Simulation summary

Cu2Ga2HfZr (P-6m2) by r2SCAN meta-GGA -> ε2^inter(0.5 eV) 17, ε2^inter(0.75 eV) 39, ε2^inter(1 eV) 24, ε2^inter(1.25 eV) 31, ε2^inter(1.5 eV) 34, ε2^inter(2 eV) 19
CaMg5Ni2 (Immm) by r2SCAN meta-GGA -> mean net atomic charge of Ca from Bader analysis 1.37 e, mean net atomic charge of Mg from Bader analysis 1.17 e, mean net atomic charge of Ni from Bader analysis -3.62 e
I3La5Si5 (C2/m) by r2SCAN+rVV10 -> Drude plasma energy ħΩ_p 1.47 eV, Fermi-surface rms average of vF 2.58 ×10⁵ m/s, ρλ 68.7 ×10⁻¹⁶ Ω m², smallest intraband plasma frequency 0.51 eV, largest principal plasma frequency 2.15 eV, ρ × λ (best axis) 34.9 ×10⁻¹⁶ Ω m²
C10H10Br2Cl4CuN2 (P-1) by r2SCAN+rVV10 -> magnetic moment per atom 0.03 μ_B/atom
Au2BaGeSe2Te2 (C2) by r2SCAN+rVV10 -> hole eff. mass (9° from bc-plane normal) 0.44 m₀, hole effective mass along [010] 0.93 m₀, hole effective mass at 9° from the c axis 1.6 m₀
Cu3NbSeTe3 (R3m) by r2SCAN+rVV10 -> nearest-neighbour bond length d(Cu–Se) 2.45 Å, nearest-neighbour bond length d(Nb–Se) 2.45 Å, nearest-neighbour bond length d(Cu–Te) 2.58 Å
La2NNiPd (P4/mmm) by r2SCAN meta-GGA -> resistivity–mean free path product along the worst axis 17.9 ×10⁻¹⁶ Ω m², charge-current spin polarization Pj 25 %
BaCGa2Ru2 (P4/mmm) by r2SCAN meta-GGA -> n(Ba 5p) per atom summed over filled states 5.9, normalized first moment of the occupied Ba 5p projected density of states about EF -13.35 eV, n(Ru 4d) per atom summed over filled states 7.2, normalized first moment of the occupied Ru 4d projected density of states about EF -2.80 eV, n(Ga 4s) per atom summed over filled states 1.3, normalized first moment of the occupied Ga 4s projected density of states about EF -6.55 eV
ORhSbY (P4/nmm) by r2SCAN meta-GGA -> mean Y Bader volume 14.1 Å³, mean Rh Bader volume 19.4 Å³, mean Sb Bader volume 26.3 Å³, mean O Bader volume 13.4 Å³
B2Co3Tb (P6/mmm) by r2SCAN meta-GGA -> Tb 5d PDOS at EF (states/eV/Tb atom) 0.20, Co 3d PDOS at EF (states/eV/Co atom) 0.40, B 2p PDOS at EF (states/eV/B atom) 0.19
Rh2Si2Zr (P2_1/m) by r2SCAN meta-GGA -> cell volume per atom 15.4 Å3/atom
EuOsO4 (P-1) by r2SCAN meta-GGA -> cell volume per atom 12.7 Å3/atom